Computed values

PBEsol run on ScInSiGeO₇ (P1, #1) finished: average electron effective mass = 0.43 m_e